{"compound": "antipolar Pbca ZrO₂ (201) slab in vacuum (8 cation layers)", "system": "indexed on a 10.1 × 5.3 × 5.1 Å cell, with 6 H2O taken up on each face per 75 Å² cell", "method": "r2SCAN+rVV10", "remark": "not checked against measurements", "bulk-referenced out-of-plane strain between cation planes 1 and 2 (labeled from the surface, two-face average) [%]": -7.2, "bulk-referenced out-of-plane strain between cation planes 2 and 3 (labeled from the surface, two-face average) [%]": 3.1, "bulk-referenced out-of-plane strain between cation planes 3 and 4 (labeled from the surface, two-face average) [%]": -0.6, "bulk-referenced out-of-plane strain between cation planes 4 and 5 (labeled from the surface, two-face average) [%]": 0.8}
{"compound": "isolated MgO(100) slab of 8 cation planes built from the B1 (Fm-3m) phase", "system": "2×2 cell, with 4 HF taken up on each face per 35 Å² cell", "method": "r2SCAN+rVV10", "remark": "not checked against measurements", "bulk-referenced out-of-plane strain between cation planes 1 and 2 (labeled from the surface, two-face average) [%]": 54.9, "bulk-referenced out-of-plane strain between cation planes 2 and 3 (labeled from the surface, two-face average) [%]": -0.2, "bulk-referenced out-of-plane strain between cation planes 3 and 4 (labeled from the surface, two-face average) [%]": 0.1, "bulk-referenced out-of-plane strain between cation planes 4 and 5 (labeled from the surface, two-face average) [%]": 0.1}
{"compound": "a free-standing (100) film of 6 cation layers cut from non-polar orthorhombic (Pbcn) Hf0.5Zr0.5O2", "system": "indexed on a 4.9 × 5.7 × 5.2 Å cell, Hf and Zr in alternate planes, with 1 HF taken up on each face per 30 Å² cell", "method": "r2SCAN+rVV10", "remark": "not checked against measurements", "bulk-referenced out-of-plane strain between cation planes 1 and 2 (labeled from the surface, two-face average) [%]": -1.4, "bulk-referenced out-of-plane strain between cation planes 2 and 3 (labeled from the surface, two-face average) [%]": 0.7, "bulk-referenced out-of-plane strain between cation planes 3 and 4 (labeled from the surface, two-face average) [%]": -0.3}
{"compound": "unsupported ultrathin film of rutile-phase GeO₂ (P42/mnm) consisting of 6 cation planes parallel to (101)", "system": "2×1 cell, with 1 × (O replaced by 2 F) on each face per 46 Å² cell", "method": "r2SCAN+rVV10", "remark": "not checked against measurements", "bulk-referenced out-of-plane strain between cation planes 1 and 2 (labeled from the surface, two-face average) [%]": -0.1, "bulk-referenced out-of-plane strain between cation planes 2 and 3 (labeled from the surface, two-face average) [%]": 0.1, "bulk-referenced out-of-plane strain between cation planes 3 and 4 (labeled from the surface, two-face average) [%]": 0.0}